formula; space group; case; method; remark; result
zinc-blende gallium(III) phosphide; -; interstitial platinum; DD-RSH-CAM; "a lower state may be missing; this method missed its lab check on levels"; "E_ZPL (electron capture, initial charge +1) 1.90 eV; lattice reorganization energy λ (e⁻ capture, initial q = +1) 0.25 eV; average vibrational quantum for electron capture by a centre of charge +1 26 meV; Huang–Rhys factor (lower bound) for electron capture in the +1 charge state 9.6; classical barrier height Eb for radiationless electron capture at defect charge +1 2.69 eV; peak photon energy emitted if electron capture by the +1 charge state is radiative 1.65 eV"
CuAu-ordered GaAlAs2; P-4m2; palladium-on-gallium substitution, an ordered alloy; r2SCAN with HSE06 band edges; -; "E_ZPL (electron capture, initial charge 0) 1.08 eV; lattice reorganization energy λ (e⁻ capture, initial q = 0) 0.12 eV; average vibrational quantum for electron capture by a centre of charge 0 31 meV; Huang–Rhys factor (lower bound) for electron capture in the 0 charge state 3.7; classical barrier height Eb for radiationless electron capture at defect charge 0 2.02 eV; emission bandwidth at 300 K for electron capture by a center of charge 0 0.19 eV"
zinc-blende aluminium phosphide; -; silver-on-aluminum substitution; DD-RSH-CAM; -; "E_ZPL (electron capture, initial charge 0) 1.47 eV; lattice reorganization energy λ (e⁻ capture, initial q = 0) 0.18 eV; average vibrational quantum for electron capture by a centre of charge 0 42 meV; Huang–Rhys factor (lower bound) for electron capture in the 0 charge state 4.4; classical barrier height Eb for radiationless electron capture at defect charge 0 2.24 eV; peak photon energy emitted if electron capture by the 0 charge state is radiative 1.28 eV"
cubic BAs; F-43m; Ba on B's site; DD-RSH-CAM; this method missed its lab check on levels; "no-phonon line energy for hole trapping by the defect in charge state -1 0.95 eV; dFC (hole capture, initial charge state -1) 0.17 eV; average phonon energy for hole capture in charge state -1 38 meV; Huang–Rhys factor (lower bound) for hole capture in the -1 charge state 4.5; classical barrier ΔEb for non-radiative hole capture in the -1 charge state 0.89 eV; peak photon energy emitted if hole capture by the -1 charge state is radiative 0.78 eV"
gallium aluminum phosphide Ga3AlP4; P-43m; lithium-on-gallium substitution, an ordered alloy; DD-RSH-CAM; may be too deep; "E_ZPL (electron capture, initial charge -1) 1.62 eV; lattice reorganization energy λ (e⁻ capture, initial q = -1) 0.37 eV; average vibrational quantum for electron capture by a centre of charge -1 34 meV; Huang–Rhys factor (lower bound) for electron capture in the -1 charge state 10.9; classical barrier height Eb for radiationless electron capture at defect charge -1 1.05 eV; peak photon energy emitted if electron capture by the -1 charge state is radiative 1.25 eV"
MgZnO2; Pmc21; Re on Zn's site, an ordered alloy; HSE06 hybrid DFT; -; "no-phonon line energy for hole trapping by the defect in charge state +2 2.14 eV; dFC (hole capture, initial charge state +2) 1.05 eV; average phonon energy for hole capture in charge state +2 74 meV; Huang–Rhys factor (lower bound) for hole capture in the +2 charge state 14.1; classical barrier ΔEb for non-radiative hole capture in the +2 charge state 0.29 eV; peak photon energy emitted if hole capture by the +2 charge state is radiative 1.09 eV"
ZrSiO4; I41/amd; Rh on Si's site; DD-RSH-CAM; -; "E_ZPL (electron capture, initial charge 0) 4.08 eV; lattice reorganization energy λ (e⁻ capture, initial q = 0) 1.08 eV; average vibrational quantum for electron capture by a centre of charge 0 83 meV; classical barrier height Eb for radiationless electron capture at defect charge 0 2.08 eV; peak photon energy emitted if electron capture by the 0 charge state is radiative 3.00 eV; emission bandwidth at 300 K for electron capture by a center of charge 0 0.73 eV"
corundum-type gallium(III) oxide; -; interstitial palladium; HSE06 hybrid DFT; "a lower state may be missing; this method missed its lab check on levels"; "E_ZPL (electron capture, initial charge +3) 2.68 eV; lattice reorganization energy λ (e⁻ capture, initial q = +3) 1.41 eV; average vibrational quantum for electron capture by a centre of charge +3 76 meV; Huang–Rhys factor (lower bound) for electron capture in the +3 charge state 18.6; classical barrier height Eb for radiationless electron capture at defect charge +3 0.29 eV; peak photon energy emitted if electron capture by the +3 charge state is radiative 1.27 eV"
magnesium zinc selenide MgZnSe2; P-4m2; rhenium-on-zinc substitution, an ordered alloy; HSE06 hybrid DFT; -; "E_ZPL (electron capture, initial charge +2) 2.11 eV; lattice reorganization energy λ (e⁻ capture, initial q = +2) 0.28 eV; average vibrational quantum for electron capture by a centre of charge +2 31 meV; Huang–Rhys factor (lower bound) for electron capture in the +2 charge state 8.9; classical barrier height Eb for radiationless electron capture at defect charge +2 3.04 eV; peak photon energy emitted if electron capture by the +2 charge state is radiative 1.84 eV"
BiSbTe3; P2/m; interstitial titanium, an ordered alloy; HSE06 hybrid DFT; "an unsure finite-size correction; a lower state may be missing; a charge may not be stable; this method missed its lab check on levels"; "E_ZPL (electron capture, initial charge +3) 0.39 eV; lattice reorganization energy λ (e⁻ capture, initial q = +3) 0.08 eV; peak photon energy emitted if electron capture by the +3 charge state is radiative 0.31 eV; emission bandwidth at 300 K for electron capture by a center of charge +3 0.15 eV"
tetragonal PTO; P4mm; manganese-on-lead substitution; HSE06 hybrid DFT; this method missed its lab check on levels; no-phonon line energy for hole trapping by the defect in charge state 0 1.59 eV
magnesium cadmium telluride Mg3CdTe4; P-43m; silicon-on-magnesium substitution, an ordered alloy; r2SCAN+rVV10 with HSE06 band edges; -; "no-phonon line energy for hole trapping by the defect in charge state 0 1.54 eV; dFC (hole capture, initial charge state 0) 0.34 eV; average phonon energy for hole capture in charge state 0 19 meV; Huang–Rhys factor (lower bound) for hole capture in the 0 charge state 18.0; classical barrier ΔEb for non-radiative hole capture in the 0 charge state 1.06 eV; 300 K emission peak width (FWHM) for capture of a VBM hole by the 0 charge state 0.32 eV"
rutile titania; P42/mnm; rhenium-on-titanium substitution; r2SCAN with HSE06 band edges; -; "no-phonon line energy for hole trapping by the defect in charge state +2 1.92 eV; dFC (hole capture, initial charge state +2) 0.84 eV; average phonon energy for hole capture in charge state +2 76 meV; Huang–Rhys factor (lower bound) for hole capture in the +2 charge state 11.1; classical barrier ΔEb for non-radiative hole capture in the +2 charge state 0.34 eV; 300 K emission peak width (FWHM) for capture of a VBM hole by the +2 charge state 0.63 eV"
indium aluminum phosphide InAlP2; P-4m2; interstitial platinum; r2SCAN with HSE06 band edges; a lower state may be missing; "E_ZPL (electron capture, initial charge +1) 1.72 eV; lattice reorganization energy λ (e⁻ capture, initial q = +1) 0.36 eV; average vibrational quantum for electron capture by a centre of charge +1 24 meV; Huang–Rhys factor (lower bound) for electron capture in the +1 charge state 14.9; classical barrier height Eb for radiationless electron capture at defect charge +1 1.27 eV; emission bandwidth at 300 K for electron capture by a center of charge +1 0.33 eV"
antimonselite (antimony triselenide); -; palladium-on-antimony substitution, on the 4c site with 5 Se neighbours at a mean 2.84 Å; DD-RSH-CAM; -; "E_ZPL (electron capture, initial charge 0) 0.88 eV; lattice reorganization energy λ (e⁻ capture, initial q = 0) 0.55 eV; average vibrational quantum for electron capture by a centre of charge 0 15 meV; Huang–Rhys factor (lower bound) for electron capture in the 0 charge state 37.6; classical barrier height Eb for radiationless electron capture at defect charge 0 0.05 eV"
clausthalite (lead(II) selenide); -; interstitial chromium; DD-RSH-CAM; "a lower state may be missing; a charge may not be stable; this method missed its lab check on levels"; "E_ZPL (electron capture, initial charge +2) 0.29 eV; lattice reorganization energy λ (e⁻ capture, initial q = +2) 0.28 eV; average vibrational quantum for electron capture by a centre of charge +2 15 meV; Huang–Rhys factor (lower bound) for electron capture in the +2 charge state 19.2; classical barrier height Eb for radiationless electron capture at defect charge +2 0.00 eV"
zinc-blende ZnTe; -; lead-on-zinc substitution; r2SCAN+rVV10 with HSE06 band edges; -; "E_ZPL (electron capture, initial charge +1) 1.65 eV; lattice reorganization energy λ (e⁻ capture, initial q = +1) 0.21 eV; average vibrational quantum for electron capture by a centre of charge +1 16 meV; classical barrier height Eb for radiationless electron capture at defect charge +1 2.46 eV; emission bandwidth at 300 K for electron capture by a center of charge +1 0.25 eV"
Al7BN8; Cm; calcium-on-boron substitution, an ordered alloy; DD-RSH-CAM; this method missed its lab check on levels; "E_ZPL (electron capture, initial charge 0) 4.78 eV; lattice reorganization energy λ (e⁻ capture, initial q = 0) 0.86 eV; average vibrational quantum for electron capture by a centre of charge 0 81 meV; Huang–Rhys factor (lower bound) for electron capture in the 0 charge state 10.6; classical barrier height Eb for radiationless electron capture at defect charge 0 4.45 eV; peak photon energy emitted if electron capture by the 0 charge state is radiative 3.92 eV"
gallium aluminum nitride GaAl7N8; Cm; boron-on-aluminum substitution, an ordered alloy, on the 4b site with 4 N neighbours at a mean 1.89 Å; HSE06 hybrid DFT; -; "E_ZPL (electron capture, initial charge +1) 4.72 eV; lattice reorganization energy λ (e⁻ capture, initial q = +1) 1.37 eV; average vibrational quantum for electron capture by a centre of charge +1 60 meV; Huang–Rhys factor (lower bound) for electron capture in the +1 charge state 23.0; classical barrier height Eb for radiationless electron capture at defect charge +1 2.05 eV; peak photon energy emitted if electron capture by the +1 charge state is radiative 3.35 eV"
bixbyite scandia; -; tantalum-on-scandium substitution, on the 24d site with 6 O neighbours at a mean 2.12 Å; HSE06 hybrid DFT; a charge may not be stable; "no-phonon line energy for hole trapping by the defect in charge state +1 4.66 eV; dFC (hole capture, initial charge state +1) 1.03 eV; average phonon energy for hole capture in charge state +1 82 meV; Huang–Rhys factor (lower bound) for hole capture in the +1 charge state 12.6; classical barrier ΔEb for non-radiative hole capture in the +1 charge state 3.17 eV; peak photon energy emitted if hole capture by the +1 charge state is radiative 3.62 eV"